WC gives a (100)-oriented D022 titanium trialuminide surface (film thickness 3.8 Å) an electronic density of states near the Fermi level (within about 0.2 eV) of 1.056 states/eV per atom.

DFT-PBEsol gives a (010)-oriented Cd3Se2S surface (Cmc21, no. 36) (film thickness 7.4 Å) an electron affinity of 4.37 eV.